DFT results

At the rev-vdW-DF2//r2SCAN+rVV10 level, the reaction MoCl5 → MoCl4* + Cl* at a full inhibitor layer of butyl(dimethylamino)dimethylsilane (bound by SiMe2(nBu)(NMe2) → SiC8H20N* + ½ H2; 2.0 per nm²), less one molecule per cell, on bare Mo(110) (1.54 nm² cell) (remark: not checked against measurements; other bonds change too) shows a reaction energy to the adsorbed products, relative to the separated reactants of -7.19 eV. According to r2SCAN+rVV10//rev-vdW-DF2, the surface step CHCHCHCHCH* + O* → CHCHCHCHC* + OH* on the (0001) face of ruthenium (remark: not checked against measurements) has a ΔEr (each adsorbed species calculated separately) of 0.29 eV.